r²SCAN+rVV10 run on Rh3V (Pm-3m) finished: net spin moment = 0.00 μB/atom
r2SCAN meta-GGA run on TaSc5N6 (C2/m) finished: net spin moment = 0.00 μB/atom
r2SCAN meta-GGA run on B2 RuZr (Pm-3m) finished: net spin moment = 0.00 μB/atom
r2SCAN meta-GGA run on Dy2CoGa8 (P4/mmm) (remark: 4f moments left out) finished: net spin moment = 0.00 μB/atom
r2SCAN meta-GGA run on K3CaH5 (P4/mbm) finished: net spin moment = 0.00 μB/atom
r²SCAN+rVV10 run on Ca2PCl (C2/c) finished: net spin moment = 0.00 μB/atom
r²SCAN+rVV10 run on ThSiTe (Imm2) finished: net spin moment = 0.00 μB/atom
r2SCAN meta-GGA run on Ac2PdO4 (I4/mmm) finished: net spin moment = 0.00 μB/atom